NbS (P-6m2) was studied in vdW-DF-cx, where its density of states within about 0.2 eV of the Fermi level equals 0.607 states/eV per atom and its mean Fermi velocity equals 5.685 10⁵ m/s.

Within HSE06, Y₄GaSi₃ (Cm) is found to have a volume of 22.2 Å³/atom.

Nb₃VAu₄ (I4/mmm) was studied in r2SCAN, where its density equals 13.61 g/cm³, its mean distance to the nearest neighbour equals 2.860 Å, its lattice constant a equals 5.720 Å, its lattice constant c equals 8.335 Å, its mean distance from Nb to its 12 nearest neighbours equals 2.889 Å and its mean distance from V to its 12 nearest neighbours equals 2.889 Å.

Cd₂Sn₂As₂BiSb (C2) was studied in r2SCAN, where its lattice constant a equals 14.21 Å, its lattice constant b equals 6.302 Å, its lattice constant c equals 6.456 Å, its density equals 6.079 g/cm³, its mean distance to the nearest neighbour equals 2.712 Å and its β of the conventional cell equals 117.0 °.

Within LDA, orthorhombic lead(II) oxide (ε_biax = +0.5% in the (100) plane) (remark: without LO-TO splitting) is found to have a highest zone-center phonon of 425 cm-1.

Within HSE06, LiZn₂GaS₄ (I-42m) (remark: without LO-TO splitting) is found to have a highest zone-center phonon of 386 cm-1.

Within LDA, ordered In₀.₂₅Ga₀.₇₅P₀.₇₅As₀.₂₅ (R3m) (remark: doubtful: it includes the strain energy of another functional's geometry) is found to have a formation energy of -0.31 eV/atom.

Zr₄CN₃ (I4/mmm) was studied in PBEsol, where its resistivity at 300 K equals 13.3 μΩ cm.